Calculated properties

According to SevenNet-l3i5 (machine-learned potential), La2Pt2Ga3Ge3 (No. 5) has a shear modulus (Hill average) of 18.34 GPa, a Young's modulus (Hill average) of 51.67 GPa, a highest zone-centre vibration of the computed cell of 238.6 cm⁻¹, an energy of mixing from LaPtGa3 and LaPtGe3 in the I4mm structure of -8.080 meV/atom, a Poisson's ratio (Hill average) of 0.409 and a longitudinal speed of sound in a polycrystal of 3.679 km/s.

At the DFT (PBEsol) level, the V3Zn3Al (0001) surface (No. 176) (4.3 Å thick layer) shows a computed band gap of 0.00 eV.

According to hybrid DFT (HSE06), the (001) surface of Ca2ScO3 (Immm) (19.7 Å film) has a density of states within about 0.2 eV of the Fermi level of 0.243 states/eV per atom.

According to DFT (r2SCAN), Zn4SSe3 (Cm) has a formation energy of -0.88 eV per atom.

At the hybrid DFT (HSE06) level, a neutral Cs vacancy in Cs2TcBr4I2 (I4/mmm) (36-atom cell, from the pure elements) (remark: doubtful: it includes the strain energy of another functional's geometry) shows a formation energy of 3.89 eV.

According to DFT (PBEsol), the BaIrRhSi2 (100) surface (No. 119) (4.1 Å thick layer) has a surface energy of 1.57 J/m².

At the hybrid DFT (HSE06) level, a neutral Pd vacancy (site 4 of 4) in Ca3MgPd8 (Cm) (36-atom cell, from the pure elements) (remark: doubtful: it includes the strain energy of another functional's geometry) shows a formation energy of 1.64 eV.

At the hybrid DFT (HSE06) level, the neutral selenium self-interstitial in ordered W0.5Mo0.5Se1.5Te0.5 (No. 25) (24-atom cell, chemical potentials of the pure elements) (remark: doubtful: it includes the strain energy of another functional's geometry) shows a formation energy of 2.81 eV.

At the hybrid DFT (HSE06) level, Li3AgGa2Al3 (No. 189) shows a density of states within about 0.4 eV of the Fermi level of 0.242 states/eV per atom.

According to DFT (r2SCAN), Mo substituting for Hf in HfTiGe (P31m) (1 in 9) has a lattice constant a of 7.002 Å, a lattice constant c of 3.681 Å, a mean distance from the doped site to its 11 nearest neighbours of 2.927 Å and a change in volume per atom of -1.579 %.

According to PET-MAD-S 1.6+D3(BJ) (machine-learned potential), ordered In0.8Ga0.2P (No. 82) has a volume of 24.2 Å³ per atom.

At the DFT (PBEsol) level, europium-site hafnium in EuFe2Si2 (No. 139) (site fraction 1/5) (remark: doubtful) shows a lattice constant a of 3.903 Å, a lattice constant c of 9.569 Å, a mean distance from the doped site to its 16 nearest neighbours of 3.043 Å and a change in volume per atom of -3.129 %.

According to DFT (r2SCAN), the ordered InP0.2As0.8 (100) surface (No. 139) (7.9 Å thick layer) has a mean distance to the nearest neighbour of 2.689 Å, a distance between the film's outermost nuclei of 6.399 Å and a shortest distance between two atoms of 2.598 Å.

According to hybrid DFT (HSE06), a free-standing 2D crystal of SnHgSe2 (No. 160) (1-layer-thick film) (remark: doubtful) has an ionization potential of 5.20 eV.

At the DFT (r2SCAN) level, the (001) surface of Ru2ZnO6 (P42/mnm) (9.1 Å film) shows a mean distance to the nearest neighbour of 1.836 Å, a distance between the film's outermost nuclei of 8.851 Å and a shortest distance between two atoms of 1.702 Å.

According to OFR2, MgW4Ir5 (No. 123) (remark: doubtful: it includes the strain energy of another functional's geometry) has a formation energy of -0.31 eV per atom.

At the WC level, the (110) surface of Sc2FeAg (P4/mmm) (6.6 Å film) (remark: doubtful) shows a density of states within about 0.2 eV of the Fermi level of 1.174 states/eV per atom.

According to DFT-LDA, Fe6CoGe (No. 166) has a density of states within about 0.4 eV of the Fermi level of 0.894 states/eV per atom, a spin polarisation near the Fermi level of -25.66 % and a largest spin moment on one atom of 2.363 μB.

According to PET-OMAD-S (machine-learned potential), arsenic-site tin (6-fold site) in La2PtAs2 (No. 194) (site fraction 1/12) has a substitution energy of 1.73 eV.

At the DFT (r2SCAN) level, a neutral indium antisite on the barium site (18-fold site) in Ba3In5 (No. 194) (32-atom simulation cell, Ba-rich chemical potentials) shows a formation energy of 2.79 eV.

According to DFT (r2SCAN), a slab model of the (110) surface of V4WRu (about 8 Å thick, with iron in place of the outermost ruthenium) has a density of states within about 0.2 eV of the Fermi level of 0.902 states/eV per atom.

According to WC, ordered Zn0.5Cd0.5SnSb2 (No. 82) has a transverse speed of sound in a polycrystal of 1.861 km/s and an elastic Debye temperature of 192.4 K.

At the DFT (PBEsol) level, silicon-site iron in C40 CrSi2 (No. 180) (site fraction 1/18) (remark: doubtful) shows a substitution energy of 1.29 eV.

At the DFT (PBEsol) level, Hf2TaRu (No. 123) shows a density of states within about 0.4 eV of the Fermi level of 0.879 states/eV per atom.